Computed values

According to r²SCAN, L12 Al3Zr(111) with a flat, clean surface (primitive surface cell) (remark: not checked against measurements) has a fraction of electrons reflected into a different band of 0.23. At the r²SCAN level, Ni-terminated δ-Ni2Si(100) with a flat, clean surface (cut with its top layer 0.19 Å above the next (Si) layer, primitive surface cell) (remark: not checked against measurements) shows a fraction of electrons reflected into a different band of 0.36.